[r2SCAN+rVV10] substrate-free Hf0.5Zr0.5O2 film with a thickness of 12 cation layers, cut parallel to the (010) plane of the polar Pca21 crystal, polar axis c, Hf and Zr in alternate planes, bare (remark: not checked against measurements): polar displacement in the film's middle as a share of the bulk's (along the bulk's direction) = 101 %, polar displacement of the cations relative to the anions in the film's middle (in-plane magnitude) = 0.291 Å, polar displacement of the cations relative to the anions in the film's middle (out-of-plane magnitude) = 0.000 Å